First-principles data

Within isotropic Eliashberg theory in r2SCAN, N4 Y1 Zr4 (space group C2/m) (spin-orbit: if heavy) is found to have an isotropic Eliashberg T_c of 7.9 K.
Dy2 Mg1 O6 Ti1 (space group P21/c) was studied in HSE (remark: 4f levels left out), where its calculated band gap equals 4.99 eV.
Ga1 P1 Y2(010) (space group Cmcm) was studied in r²SCAN, where its specific surface energy equals 0.87 J/m².
Within Boltzmann equation in the hybrid HSE06, stannite Cu2HgGeTe4 (space group I-42m) (temperature: 300) is found to have an average frequency-normalised phonon broadening at 300 K at the HSE06 level of 2.5 % and a fraction of the lattice thermal conductivity due to wave-like tunneling at 300 K with the HSE06 hybrid functional of 2.82 %.
Within G₀W₀@r2SCAN, Ac4GeSe3 (space group R-3m) (start: r²SCAN) is found to have a hot-electron lifetime at 2 eV (G0W0) of 4.6 fs, a λ_IMFP of electrons at an energy of 2 eV (G0W0) of 2.7 nm, a quasihole lifetime at 2 eV from one-shot GW of 3.8 fs, an inelastic mean free path (IMFP) of 2 eV holes from G₀W₀ of 0.62 nm and a λ_IMFP of electrons at an energy of 5 eV (G0W0) of 0.4 nm.
Within G₀W₀@r2SCAN, Se3 Ta2 (space group P21/m) is found to have a hot-electron lifetime at 2 eV (G0W0) of 5.5 fs, a λ_IMFP of electrons at an energy of 2 eV (G0W0) of 1.5 nm, a λ_IMFP of electrons at an energy of 5 eV (G0W0) of 0.6 nm, a quasihole lifetime at 2 eV from one-shot GW of 4.3 fs and an inelastic mean free path (IMFP) of 2 eV holes from G₀W₀ of 1.3 nm.
Cd1 In1 Sb1 Te1 (space group R3m) was studied in r²SCAN, where its calculated Kane energy E_P of the lowest direct interband transition equals 10.47 eV.
Within r²SCAN, Ba2MgCd6 (space group P-3m1) is found to have a calculated band gap of 0.00 eV.
Within r²SCAN, Lu5Pb3 (space group P63/mcm) is found to have a density ρ of 11.42 g/cm3, a decomposition energy ΔE_d (compound minus competing phases) of -71 meV/atom, an E_coh of 4.33 eV per atom and a total DOS at the Fermi energy of 0.50 per eV per atom.
As4 K2 Si1 Zn3(010) (space group C222) was studied in r²SCAN, where its specific surface energy equals 0.28 J/m².
Within AMSET without the carriers' screening of phonons (r2SCAN's bands fitted to HSE06's, with spin-orbit coupling), Ge1 In1 Se3 (space group R-3) (temperature: 600, bands: hse06, carriers: electrons, doping: 19) is found to have a Seebeck coefficient calculated with AMSET at 600 K and an electron concentration of 10¹⁹ cm⁻³ of -167 μV/K, a (S²σ)_max (n-type, T = 600 K, AMSET) of 5.2 μW/(cm K²), an AMSET power factor at 600 K and optimal electron doping along the most favourable axis of 6.2 μW/(cm K²), an n-type power factor anisotropy at 600 K (AMSET, best-axis peak over worst-axis value at the same doping) of 2.0 and a zT_max (n-type, 600 K, assumed κ_lat) of 0.24.
Ca1 O4 Ru1 (space group P-1) was studied in r²SCAN (remark: without scattering by spins), where its κ_L along a at 300 K (BTE, r2SCAN) equals 3.28 W/(m·K), its phonon thermal conductivity along b at 300 K from r²SCAN Boltzmann transport calculations equals 2.92 W/(m·K), its lattice contribution to the c-axis thermal conductivity at 300 K from Boltzmann transport theory at the r2SCAN level equals 3.50 W/(m·K), its isotropic average of the lattice thermal conductivity tensor at 300 K without isotopic disorder (phonon Boltzmann equation, r2SCAN meta-GGA) equals 3.05 W/(m·K) and its κ_L along the highest-κ direction at 300 K (r2SCAN, BTE) equals 3.96 W/(m·K).
Within r²SCAN, Ge3 Pr1 V1 (space group P63/mmc) (remark: 4f levels left out) is found to have a calculated band gap of 0.00 eV.
Within r2SCAN+rVV10, Cu2ZnSiSe3S (space group Cm) is found to have a G-modulus of 33 GPa and a Young's modulus of elasticity of 86 GPa.
Within r²SCAN, Ge4 O10 Zr1(-112) (space group P-1) is found to have an ionisation energy of 7.41 eV.
The (100) surface of B2AsP (space group I-42d) was studied in r²SCAN, where its specific surface energy equals 1.83 J/m².
Within isotropic Eliashberg theory in r2SCAN, Sc2 Si3 (space group Fdd2) is found to have a r2SCAN superconducting transition temperature from isotropic Eliashberg theory including any spin-orbit correction of 0.2 K.
Se1 Si1 (space group Cmc21) was studied in r2SCAN+D4, where its proportion of heat-carrying phonon scattering due to four-phonon interactions in an r2SCAN BTE calculation at 300 K equals 15.8 % and its κ-weighted median phonon MFP (r2SCAN, BTE, 300 K) equals 21.4 nm.
Within spin-polarised G₀W₀@r2SCAN, double perovskite Sr2CuTeO6 (start: r²SCAN) is found to have an energy of the lowest unoccupied d state above the CBM (G0W0 from r2SCAN) of 0.00 eV.
Within r²SCAN, Mn2 O6 Y1 (space group P-31m) is found to have a volume per atom of 11.2 Å3/atom.
zircon-type ScVO4 was studied in ensemble Monte Carlo (on r2SCAN's valleys corrected by HSE06), where its peak drift velocity v_p of electrons at 600 K equals 0.997 10⁷ cm/s, its electric field to reach 90% of the maximum electron drift velocity at 600 K equals 1200 kV/cm, its electron drift mobility in the field direction from Monte Carlo simulation at 600 K equals 11 cm²/Vs, its electron ⟨E⟩ at 100 kV/cm, 600 K equals 0.086 eV, its mean electron velocity over the first 50 nm of travel (E = 100 kV/cm, T = 600 K) equals 0.11 10⁷ cm/s and its 600 K electron drift velocity under an applied field of 100 kV/cm equals 0.11 10⁷ cm/s.
Within derived from Eliashberg theory (on r2SCAN's linear response, with PBEsol's spin-orbit correction), Ge1 La4 Sb1 Te2 (space group P2/m) is found to have a depairing critical current density in the clean limit of 0.00 MA/cm².
Within r²SCAN, Pd1 Sc1 Zn1 (space group Pnma) is found to have a density ρ of 7.05 g/cm3, a decomposition energy ΔE_d (compound minus competing phases) of 16 meV/atom, an E_coh of 3.92 eV per atom and a total DOS at the Fermi energy of 0.41 per eV per atom.
RbAs (space group P212121) was studied in derived from AMSET without the carriers' screening of phonons (r2SCAN's bands fitted to HSE06's, with spin-orbit coupling), and from the phonons' Boltzmann equation (r2SCAN+rVV10), where its maximum n-type thermoelectric figure of merit at 600 K (κ_L scaled from 300 K) equals 0.445.
Within r²SCAN, In5 Li2 (space group C2/m) is found to have a r2SCAN square-wire resistivity ρ (w = 8 nm, T = 300 K) of 30.0 μΩ-cm.
C1 Nb1 V1(01-11) (space group P3m1) was studied in r²SCAN, where its specific surface energy equals 2.43 J/m².
Within r²SCAN, Cu1 Nb1 Zr1 (space group P4/nmm) is found to have a bulk modulus B_0 of 136 GPa.
Al1 Cd1 Cu1 S3 (space group Cm) was studied in AMSET without the carriers' screening of phonons (r2SCAN's bands fitted to HSE06's, with spin-orbit coupling), where its relative contribution of polar optical phonons to hole scattering in the pure crystal at 600 K equals 92 %, its ratio of the maximum p-type power factor along the best axis to the worst-axis power factor at the same carrier concentration (AMSET, 600 K) equals 60.4, its peak thermoelectric power factor (PF) for holes along the most favorable axis calculated with AMSET at 600 K equals 21.3 μW/(cm K²), its p-type conductivity at p = 10¹⁹ cm⁻³ and 600 K (AMSET) equals 12 S/cm and its hole mobility at p = 10¹⁹ cm⁻³ and 600 K (AMSET) equals 7 cm²/Vs.
Be1 O4 Y2 (space group Pnma) was studied in HSE, where its calculated smallest valence-to-conduction band separation at the same k-point equals 5.79 eV.
Li4FeSi2O7 (space group Cc) was studied in r2SCAN+U, where its volume per atom equals 10.1 Å3/atom.
Mg1 Si2 Y2 (space group P4/mbm) was studied in r²SCAN, where its volume per atom equals 21.8 Å3/atom.
Within r2SCAN+U, As2 Cu1 O8 Sr2 (space group C2/m) is found to have a G-modulus of 32 GPa and a Young's modulus of elasticity of 87 GPa.